| formula | space group | system | method | remark | result |
|---|---|---|---|---|---|
| amorphous HfO2 with 6.7 OH per nm² | - | surface O atom (bonded to 2 Hf, and to Hf of the adsorbate; 2.0 Å below the adsorbate-free surface's top heavy atom) beside the adsorbed product of the step O-H* + O-HfCl3* → (O)2HfCl2* + HCl (earlier: HfCl4 binds at O-H and loses Cl as HCl), coverage 0.84 per nm² | r²SCAN on r²SCAN+rVV10 geometries | one small patch, and a learned potential made the glass; the product may have lower forms | net Bader charge of the oxygen atom in the ground state -1.29 e; final-state Bader charge of O, including the core-hole charge -0.78 e |
| (101) face of alpha-cristobalite SiO2 with 2.4 O-bound trimethylsilyl groups and 2.4 OH groups per square nanometre | - | O atom (in a molecule with no bond to the surface; bonded to C; accepting an H bond from O) of intact adsorbed butanal, areal coverage of 0.61 per square nanometer | r²SCAN on r²SCAN+rVV10 geometries | one of several forms of this termination; at best metastable, as a reacted form is lower; less sure, as electrons probably drifted into a level that the hole pulls down | final-state Bader charge of O, including the core-hole charge -0.68 e; change in adsorbate Bader electron population from the ground state to the core-hole state (overestimates electron transfer) 0.14 |
| hexagonal La2O3 | P-3m1 | Hf–Hf defect pair (Hf_La–Hf_La), charge 0, on the O site with 4 La at 2.37 to 2.45 Å, atom: O with 2 Hf at 2.10 to 2.13 Å and 2 La at 2.48 to 2.49 Å, 2.1 Å from the defect | r2SCAN | - | net Bader charge on O in the ground state -1.38 e; change in O Bader charge relative to the perfect crystal -0.02 e |
| bare β-Ga2O3(010) | - | O atom (in ClMoO2; bonded to Mo) of reacted MoO2Cl2 (split into ClMoO2 (on Ga and O) and Cl (on Ga)), coverage 0.73 per nm² | r²SCAN on r²SCAN+rVV10 geometries | the surface is metastable, as it has a lower form; other products may be lower; less sure, as electrons probably drifted into a level that the hole pulls down | final-state Bader charge of O, including the core-hole charge -0.48 e; change in adsorbate Bader electron population from the ground state to the core-hole state (overestimates electron transfer) 0.52 |